Computed values

compound & system & functional & remark & result \\
\hline
Σ5 (310)[001] symmetric tilt boundary in fcc Cu containing interstitial C & 1 C atom per 0.20 nm² of GB, loaded normal to the GB at 0 K, lateral dimensions fixed, 40-site bicrystal, minimum width 3.6 Å, GB spacing 12 Å, strain relative to the clean bicrystal length, tension positive & r²SCAN & - & normal stress (at 0% strain) -3.1 GPa; normal stress (at 3% strain) 2.5 GPa; normal stress (at 6% strain) 7.2 GPa; normal stress (at 9% strain) 11.0 GPa; normal stress (at 12% strain) 12.6 GPa; normal stress (at 15% strain) 14.7 GPa \\
K-substituted Σ7 (321)[$\bar{1}$11] symmetric tilt GB of fcc Au & 1 K atom per 0.32 nm² of GB, loaded normal to the GB at 0 K, lateral dimensions fixed, 44-site bicrystal, minimum width 5.1 Å, GB spacing 12 Å, strain relative to the clean bicrystal length, tension positive & RPBE & not fully relaxed & normal stress (at 21.75% strain) 3.2 GPa; normal stress (at 22.5% strain) 3.2 GPa; normal stress (at 24% strain) 3.0 GPa; normal stress (at 27% strain) 2.9 GPa; normal stress (at 30% strain) 3.1 GPa \\
ideal bcc Mo crystal & tensile test along the (431) normal at 0 K with fixed in-plane lattice parameters and no shear, slip prevented by using the smallest cell, tension taken as positive & RPBE & - & normal stress (at 18% strain) 36.3 GPa; normal stress (at 21% strain) 38.1 GPa; normal stress (at 24% strain) 39.2 GPa; normal stress (at 27% strain) 39.8 GPa; normal stress (at 30% strain) 40.0 GPa; normal stress (at 30.75% strain) 40.0 GPa \\
Σ = 5 [001] symmetric tilt boundary on (210) in face-centered cubic Ir & loaded normal to the GB at 0 K, lateral dimensions fixed, 30-site bicrystal, minimum width 3.9 Å, GB spacing 13 Å, 450 eV cutoff, strain relative to the clean bicrystal length, tension positive & RPBE & a rearranged structure's, as it has already given way in part & normal stress (at 12% strain) 17.5 GPa; normal stress (at 15% strain) 23.7 GPa; normal stress (at 18% strain) 27.5 GPa \\
interstitial B at the Σ9 (221)[1-10] symmetric tilt grain boundary in CsCl-type NiAl & one B atom per 0.25 nm² of boundary, pulled along its normal at 0 K with the lateral lattice held, 56-site bicrystal 4.0 Å across at its narrowest with boundaries 14 Å apart, strain counted from the clean bicrystal's length, tension positive & GGA-PBEsol & a lower structure of the boundary may exist & normal stress (at 0% strain) -6.7 GPa; normal stress (at 3% strain) 1.3 GPa; normal stress (at 6% strain) 7.7 GPa; normal stress (at 9% strain) 12.3 GPa; normal stress (at 12% strain) 15.3 GPa; normal stress (at 15% strain) 17.5 GPa \\
Σ3 (111)[1$\bar{1}$0] STGB in fcc Ag & loaded normal to the GB at 0 K, lateral dimensions fixed, 12-site bicrystal, minimum width 2.9 Å, GB spacing 14 Å, 450 eV cutoff, strain relative to the clean bicrystal length, tension positive & r²SCAN & - & normal stress (at 18% strain) 13.1 GPa; normal stress (at 21% strain) 13.1 GPa \\
ideal, defect-free CsCl-type RuAl lattice & tensile test along the (111) normal at 0 K with fixed in-plane lattice parameters and no shear, slip prevented by using the smallest cell, tension taken as positive & r²SCAN & - & normal stress (at 0% strain) -0.2 GPa; normal stress (at 3% strain) 10.4 GPa; normal stress (at 6% strain) 18.2 GPa; normal stress (at 9% strain) 24.0 GPa; normal stress (at 12% strain) 28.1 GPa; normal stress (at 15% strain) 30.7 GPa \\